Simulation summary

When rhombohedral SiTe (space group No. 160) is calculated with optB88-vdW, the net spin moment is 0.00 μB per atom.

We ran r2SCAN+rVV10 on trigonal cadmium bromide (CdBr<sub>2</sub>) (space group No. 164) and found that its net spin moment is 0.00 μB per atom.

When Mo3N2S6 (space group Amm2) is calculated with r2SCAN+D4, the atomic volume is 22.8 Å³ per atom.

When HfPd (space group Cmcm) is calculated with DFT-r2SCAN, the ρ is 12.80 g/cm³, the energy relative to the most stable decomposition products is -8 meV per atom, the cohesive energy E<sub>c</sub> is 5.92 eV/atom and the density of states at the Fermi level is 0.57 per eV per atom.

When trigonal gadolinium tin iodide (Gd<sub>2</sub>SnI<sub>2</sub>) (space group No. 164) is calculated with r2SCAN+rVV10, the calculated offset of the lowest direct gap above the band gap E<sub>g</sub> in a free-standing single layer is 0.38 eV, the isolated-layer ionization energy IE (work function if metallic) is 4.37 eV, the vacuum level difference across the freestanding monolayer is 0.00 eV, the calculated ΔE<sub>g</sub> (free-standing 1L − bulk) is 0.10 eV and the net sheet magnetisation of a free-standing layer is 0 μB per nm².

We ran r2SCAN+rVV10 on monoclinic lutetium mercury sulfide (Lu<sub>2</sub>HgS<sub>4</sub>) (space group No. 13) and found that its enthalpy of formation is -1.71 eV/atom.

We ran DFT-HSE06 on tetragonal cesium lead iodide (CsPbI<sub>3</sub>) (space group No. 123) and found that its calculated minimum vertical gap between the valence and conduction bands is 1.77 eV.

We ran DFT-r2SCAN on SrLaAl4 (space group Pmma) and found that its maximum atomic magnetic moment μ<sub>max</sub> is 0.21 Bohr magnetons, its magnetisation μ<sub>0M</sub> is 0.07 T and its modulus of the electron spin polarization P(E<sub>F</sub>) is 5 %.

We ran VASP (r2SCAN) with the Fermi model on a layer of silicon 37 nm thick, doped with 7.5×10²⁰ cm⁻³ phosphorus on a substrate with 1×10¹⁸ cm⁻³ boron and held at 1250 °C for 0.0018 s with the interstitial concentration scaled by a factor of 0.6 and found that its advance of the dopant front during drive-in is 8.52 nm, its resistance per square is 126 Ω/sq, its junction abruptness is 0.808 nm/decade and its electrically active surface concentration is 32.4 10¹⁹ cm⁻³.

When Rh(111) is calculated with our DFT code (PBE), the ε<sub>d</sub> − E<sub>F</sub> is -1.98 eV, the lowest swap energy with the first subsurface layer is 0.00 eV, the OH adsorption energy relative to the scaling line is -0.01 eV and the overpotential for oxygen electroreduction is 1.32 V.

When the (130) surface of V3SiN (space group Cmcm) is calculated with PET-MAD, on structures that it relaxed and DFT didn't (remark: on (130), nearest to Si and V), the ΔE‡(N<sub>2</sub>* dissociation, MLIP//MLIP) is 0.68 eV, the MLIP transition-state energy for N<sub>2</sub> dissociation on MLIP-relaxed structures is -0.17 eV and the dissociative adsorption energy of N<sub>2</sub> with fragments on neighboring sites, relaxed and evaluated with a machine-learned potential is -2.19 eV.

When the H–Si(O)(O)–CH<sub>2</sub>–Si–H surface dimer is calculated with r2SCAN ΔSCF with a full core hole, the left-atom Si 2p core level shift is 2.61 eV and the right-atom Si 2p core level shift is 0.70 eV.